[r2SCAN+rVV10] bare monoclinic WO3(001), ligand transfer O* + SO2Cl2 → O-SO2Cl* + Cl*, which hands Cl to a top W atom (originally bonded to 5 O), 1.08 nm² cell: atomic charge of the reacting W atom at the transition state from Bader analysis = 3.13 e, atomic charge of the reacting O atom at the transition state from Bader analysis = -0.90 e, atomic charge of the reacting S atom at the transition state from Bader analysis = 2.96 e, atomic charge of the reacting Cl atom at the transition state from Bader analysis = -0.45 e